DFT results

| crystal | case | functional | remark | binding energy (positive if bound) relative to interstitial H 5.4 Å into the amorphous HfO2 (Fermi level at the VBM of monolayer MoS2) [eV] |
|---|---|---|---|---|
| O dangling bond (backed by three Hf) with added H near the interface of amorphous HfO2 on monolayer MoS2 | at a depth of 1.5 Å in amorphous HfO2 from interface 2 | r2SCAN+rVV10 | one site in one model; the defect moves or rebonds away from this site; a lower structure may be missing; not checked against measurements | 0.07 |